Calculated properties

Compound  Space group  System  Method  D(E) averaged from about 0.4 eV below to about 0.4 eV above E_F [states/eV per atom]
rock-salt BiY  Fm-3m  neutral H interstitial defect, 32-atom cell  GGA-PBEsol  0.192